DFT results

DFT (PBE) gives the monoclinic CoHgO₄Pd₂ (100) surface (C2/m, No. 12) (11.8 Å slab) a DOS within ~0.2 eV of EF of 0.518 states/eV per atom.
DFT (PBEsol) gives cubic InLi₂Pd (F4̄3m, No. 216) a DOS within ~0.2 eV of EF of 0.369 states/eV per atom and an average Fermi velocity of 8.881 10⁵ m/s.
PBEsol+D3(BJ) predicts that alpha-HgNa has a DOS within ~0.2 eV of EF of 0.387 states/eV per atom.
DFT (LDA) gives the (112̄0) facet of rhombohedral nickel monoaluminide (NiAl) (R3̄m, No. 166) (4.1 Å slab) a DOS within ~0.2 eV of EF of 0.866 states/eV per atom.